Simulation summary

- HfZrO$_4$ (HZO) [Pc, monoclinic], aluminum-silicon pair (Al$_{Hf}$–Si$_{Hf}$), polar orthorhombic phase, alternating Hf/Zr (001) layers, charge state -1: DFT (r2SCAN) (remark: such values missed their lab check) initial-state shift in O 1s core-electron binding energy (ΔCEBE) from its perfect-crystal value, for a single atom 0.8 Å from the defect center 0.25 eV, initial-state shift in O 1s core-electron binding energy (ΔCEBE) from its perfect-crystal value, for a single atom 2.0 Å from the defect center 0.50 eV, O 1s core-electron binding energy shift ΔCEBE referenced to defect-free bulk (initial-state model, mean of 2 atoms at a distance of 2.3 Å from the defect centre) -0.34 eV, initial-state shift in O 1s core-electron binding energy (ΔCEBE) from its perfect-crystal value, for a single atom 2.6 Å from the defect center 0.40 eV, initial-state O 1s core-level binding energy shift relative to pristine bulk for an atom 2.8 Å from the defect center (3rd highest value among 3 inequivalent site types at that distance) -0.68 eV, initial-state O 1s core-level shift (ΔBE) from pristine bulk for one atom in the shell 2.8 Å from the defect center, ranked 2nd of the shell's 3 site classes by decreasing value -0.26 eV